Calculated properties

We ran HSE06 on r2SCAN geometries on a Ga atom (bonded to 4 O; 3.42 Å from the defect) at an O vacancy (charge +2; the missing O was bonded to 1 In, 1 Ga and 1 Zn; nearest metals Ga at 2.1 Å, In at 2.5 Å, Zn at 2.5 Å, In at 3.3 Å and Ga at 3.4 Å) in reduced-density amorphous InGaZnO<sub>4</sub> (ρ = 4.75 g cm⁻³) (remark: such values missed their lab check; a learned potential made the glass) and found that its ⁷¹Ga quadrupolar coupling constant C_Q is -12.4 MHz.